Computed values

dititanium nitride [P4_2/mnm], Bi_N center
functional: r2SCAN
magnetic moment of Bi: 0 μB
relaxation volume: 32.8 Å³
shortest Bi-Ti distance: 2.43 Å